Calculations on NaFeAs₂O₆ (R3) with DFT-r2SCAN (remark: not the ground state) yield a net magnetization of 0.50 Bohr magnetons per atom.
With DFT-r2SCAN, we obtain for YFeIn (C2/m) (external pressure of 6 GPa) a net magnetization of 0.36 Bohr magnetons per atom.
Calculations on FeRh₄In₅ (P4/mmm) with LDA (VWN) (remark: doubtful) yield a net magnetization of 0.19 Bohr magnetons per atom.
With DFT-PBEsol, we obtain for MgLa2MoO6 (R-3) a net magnetization of 0.20 Bohr magnetons per atom.
Calculations on CoNiCu₃ (Cm) with DFT-r2SCAN yield a net magnetization of 0.48 Bohr magnetons per atom.
With DFT-r2SCAN, we obtain for Zr5Ti3Co2Ag6 (I4mm) (at 5 GPa) (remark: doubtful) a net magnetization of 0.31 Bohr magnetons per atom.
With SCAN, we obtain for Hf₂FeCo (P4/mmm) a net magnetization of 0.31 Bohr magnetons per atom.
With DFT-r2SCAN, we obtain for Sc₂NiGaO₆ (R3) a net magnetization of 0.10 Bohr magnetons per atom.